Simulation summary

At the r2SCAN meta-GGA level, cubic HfPdCuAl (F-43m, no. 216) shows an electrons per atom (filled shells, Al 3p) of 2.6 and a band centre from the Fermi level (filled shells, Al 3p) of -3.20 eV.

According to r2SCAN meta-GGA, tetragonal LaNi₂Ga₂ (P4/nmm, no. 129) has an electrons per atom (filled shells, Ga 4s) of 1.2, a band centre from the Fermi level (filled shells, Ga 4s) of -6.61 eV, an electrons per atom (filled shells, Ga 4p) of 2.3 and a band centre from the Fermi level (filled shells, Ga 4p) of -2.78 eV.